According to r2SCAN, Hf4C3Sb in P63/mmc has a shear modulus of 114 GPa and an E-modulus of 284 GPa.

According to r2SCAN+U, monoclinic AlFeNa<sub>2</sub>O<sub>12</sub>Si<sub>4</sub> in C2 (remark: without LO-TO splitting) has a highest phonon wavenumber at q = 0 (without LO–TO splitting) of 1063 cm-1.

At the r2SCAN level, monoclinic AuO<sub>2</sub>Sr in C2/m shows a calculated density of 8.31 g/cm³, an energy above the convex hull of competing phases of 47 meV/atom and an atomization energy per atom of 4.39 eV/atom.

At the HSE06 level, tetragonal Ga<sub>2</sub>SeSi in I-42d shows a calculated E<sub>gap</sub> of 1.75 eV.

According to HSE06, AlTa2O6 in Cmmm (no spin) has an enthalpy of formation of -2.90 eV/atom.

According to r2SCAN, the (0 0 1) face of orthorhombic O<sub>7</sub>Rb<sub>2</sub>Sn<sub>3</sub> in Pnma has an E<sub>vac</sub> − E<sub>VBM</sub> of 4.98 eV.

At the r2SCAN level, orthorhombic CuKSe<sub>3</sub>Zr in Cmcm shows a calculated density of 4.90 g/cm³, an energy above the convex hull of competing phases of -57 meV/atom and an atomization energy per atom of 4.33 eV/atom.

According to Boltzmann equation in r2SCAN, with In's mass set to 31, CuAu-ordered CuInS<sub>2</sub> in P-4m2 (temperature: 300, mass of: In, mass: 31.0) has a relative coherence contribution to the lattice thermal conductivity at 300 K (BTE, r2SCAN, one element's mass changed) of 1.43 %, a Γ<sub>4ph</sub>/Γ<sub>total</sub> of heat-carrying phonons at 300 K (r2SCAN, BTE, mass of one element changed) of 18.9 %, a κ-weighted median phonon MFP at 300 K with mass substitution on one element (Boltzmann transport, r2SCAN meta-GGA) of 135.9 nm, a κ<sub>L</sub> along a at 300 K (BTE, r2SCAN, one element's mass modified) of 7.36 W/m-K, a phonon thermal conductivity along the b axis at T = 300 K from r²SCAN Boltzmann transport calculations with the mass of one atomic species modified of 7.36 W/m-K and a c-axis lattice thermal conductivity at 300 K from the Boltzmann transport equation in r2SCAN with the atomic mass of one element altered of 6.19 W/m-K.